Simulation summary

Cr₂IrAu₅ (space group I4/mmm)
functional: LDA
remark: doubtful: it includes the strain energy of another functional's geometry
energy of mixing from CrIr3 and CrAu3 in the Pm-3m structure: 100.2 meV/atom